Compound; Space group; System; experiment; Theory; Remark; Surface energy [J/m2]
CoGe2Ni (010) surface; #26; slab thickness = 11.7 Å; -; DFT-PBEsol; -; 2.1
B2NbTi (010) surface; #38; slab thickness = 8.2 Å; -; DFT (LDA); doubtful: it includes the strain energy of another functional's geometry; 4.0
Ag2AlMg (110) surface; #225; slab thickness = 4.6 Å; -; PET-OMAD-S (machine-learned potential); -; 0.8
As2In3P (100) surface; #44; slab thickness = 6.4 Å; -; SevenNet-0 (machine-learned potential); -; 0.4
gallium phosphide (110) surface; -; slab thickness = 17.3 Å; surface energy = 1.9 J/m² (zinc-blende, (110) face); SevenNet-0 (machine-learned potential); -; 0.7
RuIr; R-3m; (11-20) surface, 9.5 Å film; -; DFT-PBEsol; doubtful: it includes the strain energy of another functional's geometry; 3.4
ordered In0.25Ga0.75P (010) surface; #8; slab thickness = 9.8 Å; -; PBE+D3(BJ); doubtful: it includes the strain energy of another functional's geometry; 0.9
ordered Ga0.6Al0.4P (11-20) surface; #160; slab thickness = 5.8 Å; -; DFT-PBEsol; -; 1.0
CoNiGeSi; P21/m; (010) surface, 6.5 Å film; -; RPBE; doubtful: it includes the strain energy of another functional's geometry; 1.7
CuTa (11-20) surface; #166; slab thickness = 9.7 Å; -; PET-MAD-S 1.6 (machine-learned potential); -; 2.0
InSe4Ta4Te4 (001) surface; #216; slab thickness = 5.6 Å; -; DFT-PBE; -; 0.3
MnP-type IrSi; Pnma; (100) surface, 8.4 Å film; -; PET-OMAD-S (machine-learned potential); -; 2.8
half-Heusler NiSiTi (110) surface; -; slab thickness = 3.9 Å; -; DFT-PBE; -; 2.2
Ge2Si4TaW2 (010) surface; #8; slab thickness = 9.2 Å; -; DFT-PBEsol; -; 2.3
GaGeMn (100) surface; #129; slab thickness = 3.9 Å; -; DFT-PBE; -; 1.1
AgAl (11-20) surface; #187; slab thickness = 4.4 Å; -; MACE-MPA-0 (machine-learned potential); -; 0.8
Fe3Ni2 (10-11) surface; #166; slab thickness = 9.9 Å; -; EAM (force field); -; 1.9
Mo2Si6W (001) surface; #21; slab thickness = 19.9 Å; -; DFT-PBE; -; 1.9
zinc-blende indium nitride (110) surface; -; slab thickness = 3.6 Å; -; DFT-PBE; -; 1.0
SnGe2SeTe2; P3m1; (11-20) surface, 8.3 Å film; -; rSCAN; doubtful: it includes the strain energy of another functional's geometry; 0.2
AlCoCuMn (110) surface; #99; slab thickness = 8.3 Å; -; SevenNet-l3i5 (machine-learned potential); not the ground state; 1.5
barium diselenide (010) surface; #15; slab thickness = 4.8 Å; -; r²SCAN+D3(BJ); -; 0.5
WC-type tantalum carbide (11-20) surface; -; slab thickness = 9.2 Å; TaC (phase not stated): mean surface energy = 1.29 J/m² (1373 K); MACE-MPA-0 (machine-learned potential); -; 2.3
CuPt-ordered Ga2AsSb; R3m; (11-20) surface, 4.2 Å film; -; DFT-r2SCAN; doubtful: it includes the strain energy of another functional's geometry; 0.5